Computed values

Formula & Symmetry & Functional & Result \\
\hline
PaZrCo2 & Amm2 & r2SCAN & states at Fermi level with spin-orbit coupling 0.73 per eV per atom \\
Mg3Pd2Au2 & C2/m & r2SCAN & states at Fermi level with spin-orbit coupling 0.31 per eV per atom \\
La$_{6}$Ir$_{2}$PtN (lanthanum iridium platinum nitride) & P2$_{1}$/c, #14 & r2SCAN & states at Fermi level with spin-orbit coupling 0.76 per eV per atom; cohesive energy with spin-orbit coupling 5.47 eV/atom \\
Au8ZnAl2 & P-1 & r2SCAN & states at Fermi level with spin-orbit coupling 0.22 per eV per atom \\
BaOs4Sb12 & Im-3 & r2SCAN & states at Fermi level with spin-orbit coupling 0.65 per eV per atom \\
Ir$_{2}$HfGa intermetallic & P4/mmm, #123 & r2SCAN & states at Fermi level with spin-orbit coupling 0.34 per eV per atom \\
LaIr2Ge2 & P4/nmm & r2SCAN & states at Fermi level with spin-orbit coupling 0.49 per eV per atom \\
CoSn4 & Ccce & r2SCAN & states at Fermi level with spin-orbit coupling 0.38 per eV per atom \\